We ran TASK on r2SCAN geometries on InGaZnO4 (R3m) with Ge on 25% of the Zn sites (3.1×10²¹ cm⁻³) (crystal with Ga and Zn in separate layers, periodic array of neutral dopants, at the undoped r2SCAN lattice, site symmetry m, no spin-orbit coupling) (remark: not checked against measurements; the host is distorted throughout the cell; the valence band edge is ill-defined) and found that its calculated mean position of the Ge s gap level above E_VBM is 1.63 eV, its calculated minimum energy of the Ge s in-gap band above the VBM is 1.27 eV, its calculated Ge s in-gap band maximum above the valence-band maximum is 1.80 eV, its electron filling of the in-gap Ge s impurity band is 100 % and its projected weight on Ge of the Ge s-orbital gap state is 33 %.